BLYP predicts that tetragonal Mg2TeS in P-4m2 has a wavenumber of the lowest-lying optical phonon at the Brillouin zone centre (negative if imaginary) of 97.66 cm^-1. DFT-PBEsol predicts that RuCoAl2 in P4/mmm has a wavenumber of the lowest-lying optical phonon at the Brillouin zone centre (negative if imaginary) of 183.5 cm^-1. DFT-PBEsol gives monoclinic GaAl7P8 in Pm (under uniaxial strain of +2% in the [010] direction, other dimensions fixed) a wavenumber of the lowest-lying optical phonon at the Brillouin zone centre (negative if imaginary) of 92.35 cm^-1, an average high-frequency dielectric constant of 8.689 and a mean long-wavelength refractive index of 2.948. SevenNet-l3i5 (machine-learned potential) gives Pb2GaVO6 in Pmm2 a wavenumber of the lowest-lying optical phonon at the Brillouin zone centre (negative if imaginary) of -96.16 cm^-1. DFT (LDA) predicts that tetragonal BaSe2 (barium diselenide) in I4/mmm has a wavenumber of the lowest-lying optical phonon at the Brillouin zone centre (negative if imaginary) of 34.92 cm^-1. PET-MAD-S 1.6 (machine-learned potential) predicts that Ge7Si in Pmm2 (+1.5% biaxial strain in the (100) plane) has a wavenumber of the lowest-lying optical phonon at the Brillouin zone centre (negative if imaginary) of 74.55 cm^-1. rigid-ion Morse (force field) predicts that trigonal SnO2 (tin dioxide) in P3_221 (at the lattice parameters of TiO2) has a wavenumber of the lowest-lying optical phonon at the Brillouin zone centre (negative if imaginary) of 107.0 cm^-1. PET-OMAD-S (machine-learned potential) gives orthorhombic InGaAlP3 in Imm2 a wavenumber of the lowest-lying optical phonon at the Brillouin zone centre (negative if imaginary) of 67.89 cm^-1. PET-MAD-S 1.6 (machine-learned potential) gives orthorhombic W3Ta3PtAg in Pmmm a wavenumber of the lowest-lying optical phonon at the Brillouin zone centre (negative if imaginary) of 58.73 cm^-1. DFT-PBEsol gives orthorhombic HfZrO4 (HZO) in Cmmm (under uniaxial strain of +0.8% in the [001] direction) a wavenumber of the lowest-lying optical phonon at the Brillouin zone centre (negative if imaginary) of 108.1 cm^-1, an average high-frequency dielectric constant of 4.948 and a mean long-wavelength refractive index of 2.224. DFT-PBE predicts that trigonal Al6As2PSb3 in P31m has a wavenumber of the lowest-lying optical phonon at the Brillouin zone centre (negative if imaginary) of 59.65 cm^-1. DFT (LDA) predicts that tetragonal SnZnTe2 in P4/mmm has a wavenumber of the lowest-lying optical phonon at the Brillouin zone centre (negative if imaginary) of -68.29 cm^-1.